Computed values

reaction ZrCp2Cl2* + AlCl2* → ZrCp2Cl* + AlCl3* on Al-terminated D023-ZrAl3(110)
functional: optB88-vdW//rev-vdW-DF2
remark: this method puts whole depositions too far uphill
reaction energy (each species adsorbed separately): -0.51 eV

non-crystalline MgSiO3, reaction Mg-O + NH3 → Mg-NH2 + H-O of one molecule with one Mg-O bond, mean over 3 typical bonds
functional: r2SCAN on r2SCAN+rVV10 geometries
remark: the same calculation in r2SCAN+rVV10 missed its lab check on reaction energies; a learned potential made the glass; the search is unsure in glasses with a metal; at some sites the attacked bond doesn't fully break
reaction energy (from the free gas and the empty glass, negative if favourable): 1.87 eV

bare hexagonal La2O3(0001), ordered monolayer of the amine C8H19N (R-NH2 → RNH2*, R = octyl)
functional: BEEF-vdW on rev-vdW-DF2 geometries
remark: this kind of calculation missed its lab check
packing density with the lowest energy per molecule (out of 2.99, 3.74 and 4.99): 2.99 molecules/nm²

polar orthorhombic Hf0.5Zr0.5O2 (Pca2₁) with N on 3.12% of anion sites, charge-compensated by vacancies on 1.56% of O sites, clamped to the polar phase's (001) plane at -2% biaxial strain, in its own lowest orientation, one quasi-random Hf16Zr16O61N2 cell
functional: r2SCAN meta-GGA
remark: not checked against measurements
calculated band gap (counting any defect levels): 3.80 eV

interstitial H near the Al2O3/Si(001) interface, 0.8 Å into the amorphous Al2O3 from interface 2, the lower (001) face of Si against Al2O3, bonded to 1 O at charge +1, bonded to 1 Si at charge -1
functional: HSE06 hybrid DFT
remark: one site in one model; one charge is only metastable; the defect moves or rebonds away from this site; this method missed its lab check
transition level above valence band of Si (+1/0): 1.30 eV
transition level below conduction band of Si (+1/0): -0.17 eV
transition level above valence band of amorphous Al2O3 (+1/0): 4.66 eV
transition level below conduction band of amorphous Al2O3 (+1/0): 0.78 eV

polar orthorhombic (Pca21) Hf0.5Zr0.5O2 with Ce on 12.5% of the cation sites, (001) film at +2% biaxial strain, one quasi-random Hf14Zr14Ce4O64 cell, uniform polarization reversal with the polar and spacer layers swapping roles
functional: r2SCAN+rVV10
remark: this method missed its lab check; the path passes a structure below both polar states; real films switch at far lower fields
intrinsic coercive field from the path's steepest slope (forward): 12.8 MV/cm
intrinsic coercive field from the path's steepest slope (backward): 14.4 MV/cm

indium zinc oxide (amorphous, 1 In per 2 Zn), In atom (bonded to 6 O; 2.70 Å from the defect) at interstitial H (charge -1; as a hydroxyl; nearest metals Zn at 2.5 Å, Zn at 2.5 Å, In at 2.7 Å, In at 2.9 Å and Zn at 3.0 Å)
functional: r2SCAN meta-GGA
remark: not checked against measurements; a learned potential made the glass; it may ionize in a larger cell; metals trap two of the electrons, and in HSE06 such forms are almost never as stable as charge +1; includes a lasting rearrangement of the glass; without the cell's charged background, about 0.2 eV higher per unit of positive charge; with the core hole its sign may differ
initial-state In 1s binding-energy shift (relative to its element's mean in the defect-free film): 0.00 eV
initial-state In 1s binding-energy shift (relative to the same atom without the defect): 0.30 eV

the aqueous cleavage of the Ge-Ge bond of Ge(GeH3)2(OH)-GeH3 (a cluster model of germanium) by F⁻ with NH4⁺, 3 further explicit waters, etchant at 1 mol/L, its parts already together, an alternative to the lowest path found, associative path
functional: r2SCAN-D4/SMD//B3LYP-D4
remark: this method missed its lab check; rough, as a constrained structure stands in for a saddle; ωB97M-V's barriers for Ge and SiGe are far above those from measured etch rates
Gibbs energy barrier at 25 °C (largest rise from the reactants or any minimum reached first): 121.8 kJ/mol

gaseous Mg(OH)(dmap), name: (1-dimethylamino-2-propoxo)(hydroxo)magnesium
functional: ωB97M-V//ωB97X-D3(BJ)
change in the cation's energy on relaxing from the neutral's geometry (the cation is rearranged): -0.67 eV

gas-phase oxidative addition NbCp(CO)3 + CH3CH2I → Nb(C2H5)CpI(CO)3
functional: ωB97X-D3(BJ)
reaction entropy at 298 K and 1 bar: -185.1 J/(mol K)
zero-point contribution to the reaction enthalpy: 5.5 kJ/mol

amorphous In-Ga oxide (In:Ga = 2:1), O atom (neighbours Ga at 1.95 Å (which has 5 O), In at 2.11 Å (5 O), Ga at 2.17 Å (4 O), In at 2.26 Å (6 O); 2.43 Å from the defect) at an O vacancy with one H 2.8 Å away (charge -1; as H on metal; the missing O was bonded to 2 In and 2 Ga; the metals nearest to the vacant site are In at 1.8 Å, Ga at 1.9 Å, In at 2.2 Å, Ga at 2.5 Å and Ga at 3.6 Å)
functional: HSE06 on r2SCAN geometries
remark: such values missed their lab check; a learned potential made the glass; metals trap two of the electrons, and in HSE06 such forms are almost never as stable as charge +1; includes a lasting rearrangement of the glass
quadrupole coupling C_Q of ¹⁷O: 2.65 MHz
field-gradient asymmetry η: 0.74

Ta_i in amorphous TaN, relaxed from the largest voids, mean over sites
functional: PBEsol on r2SCAN geometries
remark: not checked against measurements; a learned potential made the glass; an estimate, as the glass settled further at some sites
solution energy (against bulk Ta): -0.05 eV

gas-phase dissociative electron attachment e⁻ + LaCp2Br → LaCp2 + Br⁻
functional: r2SCAN-D4//ωB97X-D3(BJ)
remark: not checked against measurements
thermochemical threshold energy at 0 K: 1.38 eV

(2×1) Si(100) with one hydrogen atom chemisorbed on each atom of the surface dimers, etch step (*Si)2(*SiH)Si• + Br2(g) → (*Si)2(*SiH)SiBr + Br(g) (the dangling bond taking Br from Br2), 1.18 nm² cell
functional: HSE06-D3(BJ)//r2SCAN+rVV10 with a ωB97M-V cluster correction
remark: not checked against measurements; its electronic state is in doubt; without the halogen atom's spin-orbit coupling
reaction energy (from the separated reactants to the adsorbed products, before desorption): -2.08 eV

Rh in No. 225, random distribution of S on the Rh sublattice, 2.9 per 100 lattice sites
functional: r2SCAN on PBEsol geometries
remark: not fully relaxed
rough share of the projected density of states at the Fermi level (on Rh): 100 %
rough share of the projected density of states at the Fermi level (on S): 0.0 %

amorphous Ga2O3 (a-Ga2O3), O atom (bonded to 3 Ga; 2.48 Å from the defect) at an O vacancy (charge +2; the missing O was bonded to 4 Ga; nearest metals Ga at 2.1 Å, Ga at 2.1 Å, Ga at 2.3 Å, Ga at 2.4 Å and Ga at 3.1 Å)
functional: HSE06 on r2SCAN geometries
remark: such values missed their lab check; a learned potential made the glass
quadrupole coupling C_Q of ¹⁷O: 7.03 MHz